Calculated properties

PET-OMat-S (machine-learned potential) run on CrFe3O6 (space group R3), +1% biaxial strain in the (0001) plane finished: strain energy per atom = 2.332 meV per atom, mean in-plane stress σ_∥ (positive = tensile) = 3.511 GPa
PET-MAD-S 1.6 (machine-learned potential) run on Si₃H, 2D slab, biaxial in-plane strain ε = +2% finished: strain energy per atom = 7.680 meV per atom, avg. in-plane σ_2D (tension > 0) = 3.712 N/m
GFN1-xTB (tight binding) run on InGaAlP₃ (space group Imm2, #44), (001) in-plane biaxial strain of +2% finished: strain energy per atom = 5.181 meV per atom, mean in-plane stress σ_∥ (positive = tensile) = 1.758 GPa
GGA-PBEsol run on HfSnGe2O8 (space group I-4), +1.6% uniaxial strain along [001], other dimensions held finished: strain energy per atom = 1.924 meV per atom, σ (uniaxial, tension positive) = 4.191 GPa